ScBe5 [P6/mmm, #191] by GGA-PBEsol => logarithmic average phonon frequency ω_log 41.0 meV, λ_ep⟨(ħω)²⟩ 808 meV²
LaRhBi [F-43m] by GGA-PBEsol => logarithmic average phonon frequency ω_log 7.7 meV, intrinsic London penetration depth 96 nm, ξ_clean 6 nm, spread of SC gap Δ(k) over the FS 15 %, λ_ep⟨(ħω)²⟩ 156 meV²
MgTiRh2 [Fm-3m, #225] by GGA-PBEsol => logarithmic average phonon frequency ω_log 18.9 meV, λ_ep⟨(ħω)²⟩ 35 meV²
Ti2B2N [R-3m, #166] by GGA-PBEsol => logarithmic average phonon frequency ω_log 39.5 meV, intrinsic London penetration depth 43 nm, ξ_clean 72 nm, spread of SC gap Δ(k) over the FS 50 %, λ_ep⟨(ħω)²⟩ 1400 meV²
Lu2RhIr [Fm-3m, #225] by GGA-PBEsol => logarithmic average phonon frequency ω_log 11.9 meV, λ_ep⟨(ħω)²⟩ 13 meV²
LiCu2P2 [I4/mmm] by GGA-PBEsol => logarithmic average phonon frequency ω_log 18.4 meV, λ_ep⟨(ħω)²⟩ 141 meV²
AlB3 [R-3m, #166] by GGA-PBEsol => logarithmic average phonon frequency ω_log 55.2 meV, intrinsic London penetration depth 36 nm, ξ_clean 54 nm, spread of SC gap Δ(k) over the FS 80 %, λ_ep⟨(ħω)²⟩ 3117 meV²
ThBi [Pm-3m, #221] by GGA-PBEsol => logarithmic average phonon frequency ω_log 6.3 meV, intrinsic London penetration depth 65 nm, ξ_clean 88 nm, spread of SC gap Δ(k) over the FS 86 %, λ_ep⟨(ħω)²⟩ 47 meV²
L12 MgAl3 by r2SCAN meta-GGA => logarithmic average phonon frequency ω_log 25.1 meV, λ_L (clean limit, r2SCAN) 24 nm, clean-limit coherence length (r2SCAN) 3766 nm, electron–phonon coupling constant times mean square phonon energy in r2SCAN 301 meV²
CsCl-type Mg0.5Hg0.5 by GGA-PBEsol => logarithmic average phonon frequency ω_log 7.3 meV, intrinsic London penetration depth 25 nm, ξ_clean 1920 nm, λ_ep⟨(ħω)²⟩ 75 meV²
LuZrGe [I4/mmm, #139] by GGA-PBEsol => logarithmic average phonon frequency ω_log 13.7 meV, intrinsic London penetration depth 72 nm, ξ_clean 100 nm, spread of SC gap Δ(k) over the FS 64 %, λ_ep⟨(ħω)²⟩ 174 meV², thermodynamic critical field H_c at 0 K 35 mT
ordered Ba0.5Sr0.25Ca0.25 [Fm-3m, #225] by GGA-PBEsol => logarithmic average phonon frequency ω_log 4.6 meV, λ_ep⟨(ħω)²⟩ 13 meV²
half-Heusler MgPtSb [F-43m, #216] by GGA-PBEsol => logarithmic average phonon frequency ω_log 11.7 meV, intrinsic London penetration depth 38 nm, ξ_clean 4522 nm, λ_ep⟨(ħω)²⟩ 96 meV²
YC4 [Cmcm, #63] by r2SCAN meta-GGA => logarithmic average phonon frequency ω_log 41.6 meV, λ_L (clean limit, r2SCAN) 61 nm, clean-limit coherence length (r2SCAN) 1583 nm, electron–phonon coupling constant times mean square phonon energy in r2SCAN 2025 meV²
ScBC [P-6m2] by GGA-PBEsol => logarithmic average phonon frequency ω_log 54.3 meV, λ_ep⟨(ħω)²⟩ 609 meV²
Zr2TiTaP2 [Immm, #71] by GGA-PBEsol => logarithmic average phonon frequency ω_log 21.5 meV, λ_ep⟨(ħω)²⟩ 233 meV², thermodynamic critical field H_c at 0 K 0 mT